Calculated properties

Crystal & Space group & Functional & Result \\
\hline
SnSb3Se6 & P21/m & r2SCAN+rVV10 & volume 27.5 Å³/atom \\
Rb2KSn2Cl7 & C2/m & hybrid DFT (HSE06) & calculated minimum direct band gap 3.49 eV; calculated SOC-corrected band gap 3.30 eV; calculated smallest same-k valence-to-conduction gap with SOC 3.35 eV \\
SnIn5Pd6 & No. 65 & DFT (r2SCAN) & N_4d(E_F) of Pd in states/(eV·Pd atom) 0.20; N_5s(E_F) of In in states/(eV·In atom) 0.11; N_5p(E_F) of In in states/(eV·In atom) 0.27; N_5s(E_F) of Sn in states/(eV·Sn atom) 0.13; N_5p(E_F) of Sn in states/(eV·Sn atom) 0.34 \\
RuAgF7 & No. 14 & r2SCAN+rVV10 & single-crystal elastic constant C46 -0.9 GPa \\